Simulation summary

InGaZnO$_{4}$ (amorphous), Zn atom (bonded to 5 O; to 6 O without the defect; 2.58 Å from the defect) at an O vacancy (charge 0; the missing O was bonded to 1 In, 1 Ga and 2 Zn; nearest metals Ga at 1.5 Å, Zn at 1.7 Å, In at 2.3 Å, Zn at 2.6 Å and Zn at 3.3 Å) / r2SCAN meta-GGA (remark: not checked against measurements; a learned potential made the glass; with the core hole its sign may differ) / initial-state contribution to the Zn 1s binding energy shift from the average over Zn atoms in the defect-free film: -0.15 eV / defect-induced initial-state shift in the Zn 1s binding energy of the same atom: -0.03 eV